[LC-ωPBE-D3(BJ)/SMD//B3LYP-D4] acid hydrolysis of the Si–C bond in Si(CH2SiH3)2F-CH2SiH3 (a cluster model of SiC or SiCO) by H3O⁺ in aqueous solution, direct reaction in 1 M etchant without forming an adduct, 3 extra explicit solvent waters (remark: this method missed its lab check; probably too high, as the hydronium must stay beside the bond): ΔGRC relative to isolated reactants (T = 25 °C) = 43.8 kJ/mol, Gibbs energy of the first transition state relative to the separated reactants (2 H transfers, 25 °C) = 171.1 kJ/mol, ΔG of the pre-cleavage intermediate measured from the separated reactants at 25 °C = 164.7 kJ/mol, ΔG(separated reactants → product complex) at 25 °C = -38.8 kJ/mol
[ωB97M-V/SMD//B3LYP-D4] oxidative attack of peracetic acid on the Si–Ge bond of Si(GeH3)2F–GeH3 (a cluster mimicking SiGe) in aqueous medium, multistep oxidation in 1 M etchant with 3 extra explicit solvent waters (remark: this method missed its lab check): ΔGRC relative to isolated reactants (T = 25 °C) = 19.2 kJ/mol, Gibbs free energy of the intermediate (adduct) relative to the separated reactants at 25 °C = 46.9 kJ/mol, Gibbs energy of the second transition state relative to the separated reactants (Ge-O forms, Si-Ge breaks, O-O breaks and 2 H transfers, 25 °C) = 80.7 kJ/mol, ΔG(separated reactants → product complex) at 25 °C = -435.1 kJ/mol
[r2SCAN-D4/SMD//B3LYP-D4] aqueous cleavage of the Si-Cl bond of Si(OSiH3)2(OH)-Cl (a cluster model of SiO2 with leftover Cl) by water (helped by HF), 3 extra explicit H2O, [etchant] = 1 M, associative pathway (remark: this method missed its lab check): ΔGRC relative to isolated reactants (T = 25 °C) = 21.1 kJ/mol, Gibbs energy of activation for TS1 measured from the separated reactants (Si-O formation and H transfer, 25 °C) = 43.4 kJ/mol, Gibbs free energy of the intermediate (adduct) relative to the separated reactants at 25 °C = 32.7 kJ/mol, ΔG_TS2 (Si-Cl breaking + H transfer, T = 25 °C, relative to the free reactants) = 37.9 kJ/mol, ΔG(separated reactants → product complex) at 25 °C = -26.8 kJ/mol
[r2SCAN-D4/SMD//B3LYP-D4] HF2⁻ attack on GeH(SiH3)2–H (molecular model of SiGe) in water with rupture of the Ge–H bond, direct reaction in 1 M etchant without forming an adduct, 3 extra explicit solvent waters (remark: this method missed its lab check): ΔGRC relative to isolated reactants (T = 25 °C) = 25.2 kJ/mol, Gibbs energy of the transition state relative to the separated reactants (2 Ge-F bonds form, Ge-H breaks and H transfer, 25 °C) = 122.7 kJ/mol, ΔG(separated reactants → product complex) at 25 °C = 25.3 kJ/mol
[LC-ωPBE-D3(BJ)/SMD//B3LYP-D4] aqueous Si(OH)2O(SiH2O)2 + H3PO4 ring-opening reaction (Si–O scission at Si(OH)2-O, cluster model of strained SiO2), 3 extra explicit H2O, [etchant] = 1 M, associative pathway (remark: this method missed its lab check): ΔGRC relative to isolated reactants (T = 25 °C) = 19.8 kJ/mol, activation free energy from the separated reactants to the first transition state (Si–O bond formation) at 25 °C = 69.0 kJ/mol, free-energy difference at 25 °C (first intermediate, an adduct, minus separated reactants) = 49.5 kJ/mol, Gibbs free energy change from the isolated reactants to the second transition state (hydrogen transfer) at 25 °C = 54.0 kJ/mol, Gibbs energy ΔG of the 2nd intermediate (addition complex) relative to the infinitely separated reactants at 25 °C = 49.4 kJ/mol, G_rel of TS3 (breaking Si···O bond, 2 H transfers, zero at separated reactants, 25 °C) = 73.6 kJ/mol
[ωB97M-V/SMD//B3LYP-D4] aqueous cleavage of the Ti-N bond of Ti(NH2)3-NHTi(NH2)3 (a cluster model of a nitrogen-rich nitride of Ti) by HF, 3 additional explicit waters, etchant concentration 1 mol/L, via initial coordination of the entering group to the metal (remark: this method missed its lab check; includes the metal's uptake of water; the metal may hold too few waters; forms with a further bridge, which can be much lower, were left out): ΔGRC relative to isolated reactants (T = 25 °C) = -378.0 kJ/mol, activation free energy from the separated reactants to the first transition state (Ti–F bond formation) at 25 °C = -376.5 kJ/mol, intermediate free energy referenced to the free reactants (bond not yet broken, entering group other than water bonded to the metal, 25 °C) = -417.6 kJ/mol, Gibbs free energy of TS2 (Ti–N bond cleavage) relative to the separated reactants at 25 °C = -391.6 kJ/mol, ΔG(separated reactants → product complex) at 25 °C = -404.6 kJ/mol
[ωB97M-V/C-PCM//B3LYP-D4] the aqueous cleavage of the Ge-H bond of GeH(GeH3)2-H (a cluster model of germanium) by HF2⁻, 4 further explicit waters, etchant at 1 mol/L, direct path with no adduct (remark: this method missed its lab check): ΔGRC relative to isolated reactants (T = 25 °C) = 40.7 kJ/mol, free energy barrier measured from the isolated reactants at 25 °C for forming Ge–F and breaking Ge–H with H transfer = 143.0 kJ/mol, ΔG(separated reactants → product complex) at 25 °C = 23.2 kJ/mol
[PBE0-D3(BJ)/SMD//B3LYP-D4] Si–O bond scission by H3PO4 in water for the SiH3–OSiH3 cluster model of hydrogen silsesquioxane (HSQ), direct reaction in 1 M etchant without forming an adduct, 3 extra explicit solvent waters (remark: this method missed its lab check): ΔGRC relative to isolated reactants (T = 25 °C) = 30.0 kJ/mol, ΔGTS vs. isolated reactants (Si–O formation + Si–O scission + 3 H transfers, T = 25 °C) = 55.7 kJ/mol, ΔG(separated reactants → product complex) at 25 °C = 18.7 kJ/mol
[LC-ωPBE-D3(BJ)/SMD//B3LYP-D4] aqueous cleavage of the Si-O bond of Si(OH)-O at a corner of the cage Si4O6, whose other corners bear H (a cluster model of SiO2) by HF2⁻, 3 extra explicit H2O, [etchant] = 1 M, associative pathway (remark: this method missed its lab check): ΔGRC relative to isolated reactants (T = 25 °C) = 17.7 kJ/mol, activation free energy from the separated reactants to the first transition state (Si–F bond formation) at 25 °C = 38.9 kJ/mol, Gibbs free energy of the intermediate (adduct) relative to the separated reactants at 25 °C = 14.2 kJ/mol, Gibbs free energy of TS2 (Si–O bond cleavage) relative to the separated reactants at 25 °C = 25.9 kJ/mol, ΔG(separated reactants → product complex) at 25 °C = -50.7 kJ/mol
[DLPNO-CCSD(T)/CBS//B3LYP-D4 plus ωB97M-V/SMD solvation] Ge–Si bond cleavage in GeHF2-SiH3 (a cluster model of SiGe) by HF in aqueous solution, direct reaction in 1 M etchant without forming an adduct, 3 extra explicit solvent waters (remark: this method missed its lab check): ΔGRC relative to isolated reactants (T = 25 °C) = 25.8 kJ/mol, Gibbs free energy of the transition state (Ge–F formation, Ge–Si cleavage, 3 H transfers) relative to the separated reactants at 25 °C = 206.3 kJ/mol, ΔG(separated reactants → product complex) at 25 °C = 18.3 kJ/mol
[ωB97M-V/C-PCM//B3LYP-D4] Ge-N bond-breaking reaction in wet etching of an oxidized germanium nitride surface (modeled as the cluster Ge(OH)3-NHGe(OH)3) by aqueous HF, 3 extra explicit H2O, [etchant] = 1 M, associative pathway (remark: this method missed its lab check): ΔGRC relative to isolated reactants (T = 25 °C) = 36.7 kJ/mol, Gibbs energy of activation for TS1 measured from the separated reactants (Ge-F formation and H transfer, 25 °C) = 26.9 kJ/mol, free-energy difference at 25 °C (first intermediate, an adduct, minus separated reactants) = 18.9 kJ/mol, Gibbs free energy change from the isolated reactants to the second transition state (hydrogen transfer) at 25 °C = 29.0 kJ/mol, Gibbs energy ΔG of the 2nd intermediate (addition complex) relative to the infinitely separated reactants at 25 °C = -23.1 kJ/mol, G(TS3, Ge-N breaking) − ΣG(isolated reactants) at 25 °C = -2.8 kJ/mol
[ωB97M-V/C-PCM//B3LYP-D4] the aqueous cleavage of the Si-N bond of Si(NHSiH3)2F-NHSiH3 (a cluster model of silicon nitride) by acid hydrolysis with H3O⁺, 3 further explicit waters, etchant at 1 mol/L, associative path (remark: this method missed its lab check): ΔGRC relative to isolated reactants (T = 25 °C) = 40.6 kJ/mol, activation free energy from the separated reactants to the first transition state (Si–O bond formation) at 25 °C = 43.8 kJ/mol, free-energy difference at 25 °C (first intermediate, an adduct, minus separated reactants) = 23.9 kJ/mol, Gibbs free energy change from the isolated reactants to the second transition state (hydrogen transfer) at 25 °C = 46.6 kJ/mol, Gibbs energy ΔG of the 2nd intermediate (addition complex) relative to the infinitely separated reactants at 25 °C = 32.7 kJ/mol, G_rel of the 3rd TS (H transfer, T = 25 °C, zero at separated reactants) = 41.8 kJ/mol
[DLPNO-CCSD(T)/CBS//B3LYP-D4 plus ωB97M-V/SMD solvation] OH⁻-induced splitting of the Si–N bond of the water-solvated silicon nitride cluster Si(OH)3-NH2, no further explicit waters, etchant at 1 mol/L, associative path (remark: this method missed its lab check; with so few waters the separated reactants lie too high, so the etchant seems too reactive): ΔGRC relative to isolated reactants (T = 25 °C) = -46.1 kJ/mol, activation free energy from the separated reactants to the first transition state (Si–O bond formation) at 25 °C = 44.7 kJ/mol, Gibbs free energy of the intermediate (adduct) relative to the separated reactants at 25 °C = -18.0 kJ/mol, ΔG(separated reactants → product complex) at 25 °C = -83.8 kJ/mol
[PBE0-D3(BJ)/SMD//B3LYP-D4] HF2⁻ attack on cluster-modeled low-k organosilicate (SiF3-CH3) in water with Si-C bond rupture, 6 extra explicit H2O, [etchant] = 1 M, associative pathway (remark: this method missed its lab check): ΔGRC relative to isolated reactants (T = 25 °C) = 33.9 kJ/mol, free-energy difference at 25 °C (first intermediate, an adduct, minus separated reactants) = 10.3 kJ/mol, Gibbs free energy of TS2 (Si–F bond formation with H transfer) relative to the separated reactants at 25 °C = 42.4 kJ/mol, Gibbs energy ΔG of the 2nd intermediate (addition complex) relative to the infinitely separated reactants at 25 °C = 32.1 kJ/mol, Gibbs energy of the third transition state relative to the separated reactants (Si-C breaks and H transfer, 25 °C) = 115.0 kJ/mol, ΔG(separated reactants → product complex) at 25 °C = -80.7 kJ/mol
[ωB97M-V/SMD//B3LYP-D4] aqueous-phase reaction of OH⁻ with Si(SiH3)(OH)F-SiH3 (Si cluster model) that breaks the Si-Si bond, 3 extra explicit H2O, [etchant] = 1 M, associative pathway (remark: this method missed its lab check): ΔGRC relative to isolated reactants (T = 25 °C) = -25.3 kJ/mol, Gibbs activation energy ΔG‡ of TS1 measured from the separate reactants (2 H transfers with formation of the Si-O bond, 25 °C) = 17.5 kJ/mol, free-energy difference at 25 °C (first intermediate, an adduct, minus separated reactants) = -27.8 kJ/mol, ΔG‡ of TS2 (Si–Si scission, 25 °C) measured from the separated reactants = -11.7 kJ/mol, Gibbs free energy of the second intermediate (bond cleaved, new group on the central atom) relative to the separated reactants at 25 °C = -28.4 kJ/mol, G_rel of the 3rd TS (H transfer, T = 25 °C, zero at separated reactants) = -27.9 kJ/mol
[ωB97M-V/C-PCM//B3LYP-D4] aqueous cleavage of the B-N bond of B(OH)2-NHBH2 (a cluster model of boron nitride) by OH⁻, 3 extra explicit H2O, [etchant] = 1 M, associative pathway (remark: this method missed its lab check): ΔGRC relative to isolated reactants (T = 25 °C) = 0.5 kJ/mol, Gibbs energy of activation for TS1 measured from the separated reactants (B-O formation and H transfer, 25 °C) = 44.9 kJ/mol, Gibbs free energy of the intermediate (adduct) relative to the separated reactants at 25 °C = -12.3 kJ/mol, ΔG_TS2 (B-N breaking + H transfer, T = 25 °C, relative to the free reactants) = 77.8 kJ/mol, ΔG(separated reactants → product complex) at 25 °C = -35.2 kJ/mol
[r2SCAN-D4/SMD//B3LYP-D4] Ge–H bond cleavage in GeF3-H by HF in aqueous solution, 3 extra explicit H2O, [etchant] = 1 M, associative pathway (remark: this method missed its lab check): ΔGRC relative to isolated reactants (T = 25 °C) = 29.2 kJ/mol, free-energy difference at 25 °C (first intermediate, an adduct, minus separated reactants) = 8.6 kJ/mol, Gibbs free energy of TS2 (Ge–F bond formation with H transfer) relative to the separated reactants at 25 °C = 46.9 kJ/mol, Gibbs energy ΔG of the 2nd intermediate (addition complex) relative to the infinitely separated reactants at 25 °C = 0.0 kJ/mol, Gibbs energy of the third transition state relative to the separated reactants (Ge-H breaks and H transfer, 25 °C) = 60.1 kJ/mol, ΔG(separated reactants → product complex) at 25 °C = -38.7 kJ/mol
[PBE0-D3(BJ)/SMD//B3LYP-D4] Al(OH)2(H2O)–NHAl(OH)2(H2O) + H3O⁺(aq) (Al–N acid hydrolysis, AlN cluster model), hydrolytic pathway, 1 M etchant, 3 added explicit waters (remark: this method missed its lab check; includes the metal's uptake of water; the metal may hold too few waters; forms with a further bridge, which can be much lower, were left out): ΔGRC relative to isolated reactants (T = 25 °C) = -27.9 kJ/mol, activation free energy ΔG‡ for breaking the Al-N bond at 25 °C (referenced to infinitely separated reactants) = 29.4 kJ/mol, ΔG(separated reactants → product complex) at 25 °C = -68.0 kJ/mol
[ωB97M-V/SMD//B3LYP-D4] the aqueous cleavage of the In-N bond of In(OH)2(H2O)-NHIn(OH)2(H2O) (a cluster model of InN) by H2O2 (keeping its O-O bond), 3 further explicit waters, etchant at 1 mol/L, a path on which the metal first binds the new group (remark: this method missed its lab check; includes the metal's uptake of water; the metal may hold too few waters; forms with a further bridge, which can be much lower, were left out): ΔGRC relative to isolated reactants (T = 25 °C) = -31.7 kJ/mol, Gibbs energy of activation for TS1 measured from the separated reactants (In-O formation and H transfer, 25 °C) = 0.7 kJ/mol, intermediate free energy referenced to the free reactants (bond not yet broken, entering group other than water bonded to the metal, 25 °C) = -28.2 kJ/mol, Gibbs free energy of TS2 (In–N bond cleavage) relative to the separated reactants at 25 °C = 35.9 kJ/mol, ΔG(separated reactants → product complex) at 25 °C = -20.0 kJ/mol
[PBE0-D3(BJ)/SMD//B3LYP-D4] cleavage of the Ga–O bond of Ga(OH)2(H2O)–OSi(OH)3, a molecular model of gallium silicate, by HF together with H3O⁺ in water, route starting with metal binding of the new group, in 1 M pre-associated etchant with 3 extra explicit solvent waters (remark: this method missed its lab check; includes the metal's uptake of water; the metal may hold too few waters; forms with a further bridge, which can be much lower, were left out): ΔGRC relative to isolated reactants (T = 25 °C) = -31.9 kJ/mol, Gibbs energy of activation for TS1 measured from the separated reactants (Ga-F formation and H transfer, 25 °C) = -7.3 kJ/mol, ΔG(INT1) at 25 °C relative to separated reactants (scissile bond intact, incoming non-water ligand coordinated to the metal) = -52.8 kJ/mol, Gibbs free energy change from the isolated reactants to the second transition state (hydrogen transfer) at 25 °C = -16.5 kJ/mol, second-intermediate free energy referenced to the free reactants (bond not yet broken, entering group other than water bonded to the metal, 25 °C) = -25.0 kJ/mol, G(TS3, Ga-O breaking) − ΣG(isolated reactants) at 25 °C = -19.8 kJ/mol
[r2SCAN-D4/SMD//B3LYP-D4] aqueous cleavage of the Ge-Si bond of GeH-Si at a corner of a ten-atom cage cut from silicon and capped with H, as on a (111) face, with Si elsewhere (a cluster model of SiGe) by HF2⁻, direct reaction in 1 M etchant without forming an adduct, 3 extra explicit solvent waters (remark: this method missed its lab check): ΔGRC relative to isolated reactants (T = 25 °C) = 28.5 kJ/mol, Gibbs energy of activation Δ‡G at 25 °C referenced to the separated reactants (Ge–F bond making, Ge–Si bond breaking, hydrogen transfer) = 168.8 kJ/mol, ΔG(separated reactants → product complex) at 25 °C = 48.2 kJ/mol
[r2SCAN-D4/SMD//B3LYP-D4] the aqueous oxidation of the Ge-Ge bond of GeH(GeH3)F-GeH3 (a cluster model of germanium) by H2O2, 3 further explicit waters, etchant at 1 mol/L, multistep oxidation (remark: this method missed its lab check): ΔGRC relative to isolated reactants (T = 25 °C) = 22.7 kJ/mol, Gibbs free energy of the intermediate (adduct) relative to the separated reactants at 25 °C = 56.4 kJ/mol, Gibbs energy of the second transition state relative to the separated reactants (2 Ge-O bonds form, Ge-Ge breaks and O-O breaks, 25 °C) = 86.0 kJ/mol, ΔG(separated reactants → product complex) at 25 °C = -346.8 kJ/mol
[LC-ωPBE-D3(BJ)/SMD//B3LYP-D4] acid attack by aqueous H3O⁺ that hydrolyzes the Si-N bond of the Si oxynitride model cluster Si(OSiH3)2(OH)-NHSiH3, 3 extra explicit H2O, [etchant] = 1 M, associative pathway (remark: this method missed its lab check): ΔGRC relative to isolated reactants (T = 25 °C) = 31.5 kJ/mol, activation free energy from the separated reactants to the first transition state (Si–O bond formation) at 25 °C = 52.3 kJ/mol, Gibbs free energy of the intermediate (adduct) relative to the separated reactants at 25 °C = 30.9 kJ/mol, ΔG_TS2 (Si-N breaking + H transfer, T = 25 °C, relative to the free reactants) = 47.0 kJ/mol, ΔG(separated reactants → product complex) at 25 °C = -24.2 kJ/mol
[DLPNO-CCSD(T)/CBS//B3LYP-D4 plus ωB97M-V/SMD solvation] aqueous cleavage of the Si-C bond of Si(OH)3-C2H5 (a cluster model of a low-k film, as made or after a plasma) by F⁻, 3 extra explicit H2O, [etchant] = 1 M, associative pathway (remark: this method missed its lab check): ΔGRC relative to isolated reactants (T = 25 °C) = 21.8 kJ/mol, activation free energy from the separated reactants to the first transition state (Si–F bond formation) at 25 °C = 60.6 kJ/mol, Gibbs free energy of the intermediate (adduct) relative to the separated reactants at 25 °C = 52.4 kJ/mol, relative free energy of TS2 at 25 °C (Si-C cleavage and H transfer, separated reactants taken as zero) = 172.4 kJ/mol, ΔG(separated reactants → product complex) at 25 °C = -68.8 kJ/mol
[r2SCAN-D4/SMD//B3LYP-D4] wet-etch step in which aqueous F⁻ breaks the Al-O bond of the Al2O3 cluster model AlF2(H2O)-OAl(OH)2(H2O), 3 additional explicit waters, etchant concentration 1 mol/L, via initial coordination of the entering group to the metal (remark: this method missed its lab check; includes the metal's uptake of water; the metal may hold too few waters; forms with a further bridge, which can be much lower, were left out): ΔGRC relative to isolated reactants (T = 25 °C) = -26.4 kJ/mol, Gibbs energy of activation for TS1 measured from the separated reactants (Al-F formation and H transfer, 25 °C) = 1.8 kJ/mol, intermediate free energy referenced to the free reactants (bond not yet broken, entering group other than water bonded to the metal, 25 °C) = -59.7 kJ/mol, Gibbs free energy of TS2 (Al–O bond cleavage) relative to the separated reactants at 25 °C = -27.6 kJ/mol, ΔG(separated reactants → product complex) at 25 °C = -41.8 kJ/mol
[LC-ωPBE-D3(BJ)/SMD//B3LYP-D4] aqueous cleavage of the Si-O bond of Si(OH)-O at a corner of the prism Si6O9, on the edge between its two triangles, whose other corners bear H (a cluster model of SiO2) by H3PO4, 3 extra explicit H2O, [etchant] = 1 M, associative pathway (remark: this method missed its lab check): ΔGRC relative to isolated reactants (T = 25 °C) = 14.4 kJ/mol, activation free energy from the separated reactants to the first transition state (Si–O bond formation) at 25 °C = 53.9 kJ/mol, Gibbs free energy of the intermediate (adduct) relative to the separated reactants at 25 °C = 40.7 kJ/mol, free energy at 25 °C of the transition state TS2 for Si–O cleavage with 2-fold H transfer relative to the reactants at infinite separation = 82.3 kJ/mol, ΔG(separated reactants → product complex) at 25 °C = 23.1 kJ/mol
[LC-ωPBE-D3(BJ)/SMD//B3LYP-D4] bond-cleaving attack of water, assisted by ethylenediamine (en), on the Si–N bond of the Si3N4 cluster model Si(NH2)2(OH)-NHSiH3 in the aqueous phase, 3 extra explicit H2O, [etchant] = 1 M, associative pathway (remark: this method missed its lab check): ΔGRC relative to isolated reactants (T = 25 °C) = 12.0 kJ/mol, Gibbs energy of activation for TS1 measured from the separated reactants (Si-O formation and H transfer, 25 °C) = 49.4 kJ/mol, free-energy difference at 25 °C (first intermediate, an adduct, minus separated reactants) = 40.0 kJ/mol, Gibbs free energy change from the isolated reactants to the second transition state (hydrogen transfer) at 25 °C = 59.9 kJ/mol, Gibbs energy ΔG of the 2nd intermediate (addition complex) relative to the infinitely separated reactants at 25 °C = 0.4 kJ/mol, ΔG(TS3, 2 H transfers) vs. separated reactants at 25 °C = 45.4 kJ/mol
[PBE0-D3(BJ)/SMD//B3LYP-D4] aqueous cleavage of the Ga-O bond of Ga(OH)2(H2O)-OSn(OH)3 (a cluster model of an oxide of In, Ga, Zn or Sn, such as IGZO or ITO) by water, hydrolyzed in pure water, 3 more waters included explicitly (remark: this method missed its lab check; includes the metal's uptake of water; the metal may hold too few waters; forms with a further bridge, which can be much lower, were left out): ΔGRC relative to isolated reactants (T = 25 °C) = -36.9 kJ/mol, activation free energy ΔG‡ for breaking the Ga-O bond at 25 °C (referenced to infinitely separated reactants) = -11.1 kJ/mol, ΔG(separated reactants → product complex) at 25 °C = -39.5 kJ/mol
[ωB97M-V/SMD//B3LYP-D4] aqueous cleavage of the B-O bond of B(OH)2-OPO(OH)2 (a cluster model of borophosphosilicate glass) by F⁻, 3 extra explicit H2O, [etchant] = 1 M, associative pathway (remark: this method missed its lab check): ΔGRC relative to isolated reactants (T = 25 °C) = -26.3 kJ/mol, Gibbs energy of activation for TS1 measured from the separated reactants (B-F formation and H transfer, 25 °C) = 0.6 kJ/mol, Gibbs free energy of the intermediate (adduct) relative to the separated reactants at 25 °C = -38.6 kJ/mol, Gibbs free energy of TS2 (B–O bond cleavage) relative to the separated reactants at 25 °C = -5.8 kJ/mol, ΔG(separated reactants → product complex) at 25 °C = -38.2 kJ/mol
[DLPNO-CCSD(T)/CBS//B3LYP-D4 plus ωB97M-V/SMD solvation] aqueous cleavage of the Si-C bond of Si(OH)3-CH2OH (a cluster model of a low-k film, as made or after a plasma) by water, +3 explicit H2O, pure H2O, associative (remark: this method missed its lab check): ΔGRC relative to isolated reactants (T = 25 °C) = 13.2 kJ/mol, Gibbs free energy of the intermediate (adduct) relative to the separated reactants at 25 °C = 95.1 kJ/mol, relative free energy of TS2 at 25 °C (Si-C cleavage and H transfer, separated reactants taken as zero) = 176.4 kJ/mol, ΔG(separated reactants → product complex) at 25 °C = -102.6 kJ/mol
[LC-ωPBE-D3(BJ)/SMD//B3LYP-D4] splitting of the silicon model compound Si(SiH3)2(OH)-SiH3 at the Si-Si bond by the F⁻ anion in water, no further explicit waters, etchant at 1 mol/L, associative path (remark: this method missed its lab check; with so few waters the separated reactants lie too high, so the etchant seems too reactive): ΔGRC relative to isolated reactants (T = 25 °C) = -34.4 kJ/mol, activation free energy from the separated reactants to the first transition state (Si–F bond formation) at 25 °C = -5.9 kJ/mol, free-energy difference at 25 °C (first intermediate, an adduct, minus separated reactants) = -30.6 kJ/mol, ΔG‡ of TS2 (Si–Si scission, 25 °C) measured from the separated reactants = 8.1 kJ/mol, Gibbs free energy of the second intermediate (bond cleaved, new group on the central atom) relative to the separated reactants at 25 °C = -2.6 kJ/mol, G_rel of the 3rd TS (H transfer, T = 25 °C, zero at separated reactants) = -3.1 kJ/mol
[PBE0-D3(BJ)/SMD//B3LYP-D4] Si–N bond cleavage by F⁻ in the silicon nitride cluster model Si(NH2)3-NH2 in aqueous solution, 3 extra explicit H2O, [etchant] = 1 M, associative pathway (remark: this method missed its lab check): ΔGRC relative to isolated reactants (T = 25 °C) = 21.3 kJ/mol, activation free energy from the separated reactants to the first transition state (Si–F bond formation) at 25 °C = 75.1 kJ/mol, free-energy difference at 25 °C (first intermediate, an adduct, minus separated reactants) = 52.0 kJ/mol, Gibbs free energy change from the isolated reactants to the second transition state (hydrogen transfer) at 25 °C = 49.8 kJ/mol, Gibbs energy ΔG of the 2nd intermediate (addition complex) relative to the infinitely separated reactants at 25 °C = 36.7 kJ/mol, G(TS3, Si-N breaking) − ΣG(isolated reactants) at 25 °C = 62.4 kJ/mol